Calculated properties

compound, space group, functional, result
Mo3OS5, Cm, hybrid DFT (HSE06), calculated E_g (direct) 1.49 eV; calculated electronic band gap E_g with SOC included 1.47 eV
Ra3SnO, P63/mmc, hybrid DFT (HSE06), calculated E_g (direct) 0.72 eV; calculated electronic band gap E_g with SOC included 0.51 eV; calculated density 7.45 g/cm^3; energy above the lowest-energy combination of other phases 27 meV atom⁻¹
GdAg7CdSn3Te4Se8, P1, DFT (r2SCAN), atomic volume 29.5 A^3/atom
CuBe4O5, P42/mmc, r2SCAN+U, ΔH_f -2.58 eV atom⁻¹